DFT results

r2SCAN gives the (111) HfPtAu surface in No. 129 a surface energy per unit area of 1.7 J/m².
r2SCAN gives the (001) tetragonal yttrium pyrogermanate surface a surface energy per unit area of 1.2 J/m².
r2SCAN gives the (211) Sc4Ge3 surface in No. 220 a surface energy per unit area of 1.5 J/m².
r2SCAN+rVV10 gives the (110) surface of Hg3ZnS4 in P-43m a surface energy per unit area of 0.4 J/m².
r2SCAN predicts that the (211) CsCl-type cesium bromide surface has a surface energy per unit area of 0.2 J/m².
r2SCAN+rVV10 predicts that the (101) surface of Ti2BN in Cmcm has a surface energy per unit area of 2.4 J/m².
r2SCAN gives the (111) cobalt(III) oxide surface in No. 60 (nonmagnetic calculation) a surface energy per unit area of 2.4 J/m².
r2SCAN gives the (111) ScZr4Te8 surface in No. 12 a surface energy per unit area of 0.4 J/m².